r²SCAN gives Re at the coincidence interface of Cu(111) with Ti-terminated TiN(111) (one solute atom per 0.66 nm², matched at 4:3 surface cells, rotated by 30°, TiN strained by -2.4% and -2.4%) (remark: not checked against measurements; an idealized interface, with no sites tried inside the TiN) a minimum segregation energy over all sites, relative to a substitutional site in bulk Cu (negative if bound) of -1.17 eV.

HSE predicts that a complex of F replacing O and Ga replacing Sn (F_O–Ga_Sn) in rutile tin dioxide (space group P4₂/mnm) (charge +1, spin 1/2, about Cs symmetry, nucleus: Sn with 6 O at 2.05 to 2.09 Å, 4.86 Å from the atom with the most spin, mean of 2 alike) (remark: the isotropic part lacks core polarization) has a principal ¹¹⁹Sn hyperfine coupling constant of smallest magnitude of 10.9 MHz, a principal ¹¹⁹Sn hyperfine coupling constant of intermediate magnitude of 12.8 MHz and a principal ¹¹⁹Sn hyperfine coupling constant of largest magnitude of 12.9 MHz.

harmonic transition-state theory on RPBE//rev-vdW-DF2 predicts that the reaction W((CH3)3CN)* → W(CH3C(CH2)(CH3)N)* + H* on W(110) (remark: the barrier may be too low, as DFT didn't follow the whole path) has a log10 of the reverse rate constant in s⁻¹ at 300 °C, per site at unit coverages of 4.6.

RPBE on rescaled r²SCAN geometries predicts that a freestanding 5.08-nm-thick (100)-oriented thin film of titanium nitride (space group Fm3̄m) (24 atomic layers, 300 K, current along [001]) (remark: not checked against measurements) has a width-normalized ballistic conductance of 71.7 G₀/nm, a specific ballistic conductance Gb/A of 1.08 ×10¹⁵ S/m², a Sharvin conductance per unit area relative to the bulk value of 0.986 and a conductivity relative to bulk at the same constant relaxation time of 0.928.

r²SCAN molecular dynamics predicts that the recoil ejection of CuO from the surface of (111)-oriented copper with 1.5 × 10¹⁴ oxygen atoms/cm² added to its bare surface (kick along the outward normal to the group CuO as a whole with ligands that it shared with its neighbours, which has 9 Cu-Cu and 2 O-Cu bonds to the surface and whose Cu lies 1.09 Å below the highest atom, 0.66 nm² cell at 0 K, one trajectory after a recoil of 7.744 eV) has a Δz of CuO at 129.76 fs of 3.54 Å and a Δz of CuO at 176.45 fs of 4.02 Å.

HSE06 on r²SCAN geometries gives an O atom (bonded to 3 In and 1 Zn at 1.98 to 2.35 Å) in In-Zn-O in the amorphous phase (In:Zn at. ratio 2:1) (defect-free, quenched sample 5) (remark: such values missed their lab check; a learned potential made the glass) a ¹⁷O quadrupolar coupling constant C_Q of 2.25 MHz.

r²SCAN on r²SCAN+rVV10 geometries predicts that one H2 molecule in amorphous In2O3 (at one cell's lowest site, centred 2.08 Å from the nearest atom of the undisturbed glass, closest contact H to O 1.89 Å) (remark: not checked against measurements; a learned potential made the glass; for the intact gas, which may also react with the glass) has an E_sol (vs. free gas, < 0 if bound) of 0.48 eV.

rev-vdW-DF2 predicts that an ordered monolayer of the alkyne C20H38 (R-C≡CH → RCC* + ½ H2, R = octadecyl) on pristine (111) facet of Ir (remark: this kind of calculation missed its lab check) has a surface coverage that minimizes the energy per molecule (out of 3.93, 4.49 and 5.24) of 3.93 molecules/nm².

HSE06 at r²SCAN's lattice predicts that Sn on C's site next to interstitial C in C (space group Fd-3m) (charge -1, Cs symmetry, local vibrational mode: the highest of 5 found about its light atoms, mainly a stretch of C-C) (remark: the defect has a further local mode, which wasn't calculated) has a vibrational frequency in the harmonic approximation of 1870 cm^-1.

r²SCAN predicts that In₂O₃:Br (Ia-3, [Br] = 9.5×10²⁰ cm⁻³, 2.08% of O sites) (periodic array of neutral dopants, at the undoped r2SCAN lattice) (remark: the same calculation in HSE06 missed its lab check) has a Δm*_opt/m*_opt due to SOC (rigid-band undoped host, same electron count) of 0.0 %.

HISS gives N replacing O (N_O) in zircon (ZrSiO₄) (net spin 0 μB at charge +5 and 1 μB at charge +4, in a metastable form at charge +4) (remark: it has rearranged away from the named sites; the same atoms are lower as another defect; an unsure charge correction; one vibration describes it poorly; such barriers missed their lab check, and real ones can be far lower) an Eb,p (classical, CC diagram, q = +4 before capture) of 0.91 eV.

r²SCAN gives an O atom (bonded to 2 In, 1 Ga and 1 Zn; 3.32 Å from the defect) at an O vacancy (charge +2; the missing O was bonded to 1 In, 2 Ga and 1 Zn; nearest metals In at 2.3 Å, Ga at 2.3 Å, Ga at 2.4 Å, Zn at 2.9 Å and Ga at 3.0 Å) in amorphous In-Ga-Zn-O (In:Ga:Zn = 3:2:1) (remark: such values missed their lab check; a learned potential made the glass) a ¹⁷O quadrupolar coupling constant C_Q of -2.71 MHz and an asymmetry parameter η of the electric field gradient tensor of 0.77.

optB86b-vdW gives a parallel-stacked MoSi₂N₄ bilayer at the 50% point between AbBcBbA BcCaCcB and AbBcBbA CaAbAaC (at -4% biaxial strain, sites lettered from the bottom, anions in capitals) (remark: not checked against measurements) an energy relative to AbBcBbA BcCaCcB stacking of 8.35 meV per unit cell and a vertical distance between the nearest atomic planes of adjacent layers of 3.049 Å.

PBEsol ΔSCF on HSE06 geometries predicts that an Al atom (bonded to 3 O at 1.74 to 1.81 Å and 1 Al at 2.69 Å; 1.5 Å from the defect's centre; 0.9 Å into the amorphous Al2O3 from the interface) at an O vacancy (charge 0; 1.9 Å into the amorphous Al2O3 from the interface) in a stack of a-Al₂O₃/bixbyite In₂O₃(001) (remark: atoms' shifts narrowly missed their lab check; one small model of the interface; the frozen core made Al's shifts 12% off in test molecules) has an aluminum 2p binding energy minus its average over the interior of the amorphous Al₂O₃ lacking the defect of -1.69 eV, an initial-state contribution to the Al 2p core-level shift relative to the mean line position inside defect-free amorphous Al₂O₃ of -0.83 eV and a final-state contribution to the Al 2p core-level shift relative to the mean line inside defect-free amorphous Al₂O₃ of -0.86 eV.

HISS gives Pd replacing Ti (Pd_Ti) in rutile (titanium dioxide) (net spin 0 μB at charge 0 and 1 μB at charge -1) (remark: depends on the cell's size; the host also self-traps holes; such values missed their lab check) a vertical luminescence energy for valence-band hole capture, initial defect charge -1 of 1.06 eV and a vertical hole photoionization energy of the defect in charge state 0 of 3.34 eV.

ωB97M-V//r²SCAN+rVV10 predicts that the etch step *ZrBr + HBr(g) → *ZrBr-Br + H (on 1 O), where Br is shared with Zr (HBr splitting its H-Br bond; once the site has reacted with 1 HBr) on clean (1̄11)-oriented slab of monoclinic ZrO₂ (1.33 nm² cell) (remark: not checked against measurements; a barrierless path may exist; a higher saddle may lie on the way; the saddle covers only a later part of the step) has an activation energy from an intermediate of 0.30 eV and an energy of the transition state relative to the isolated reactants of -0.39 eV.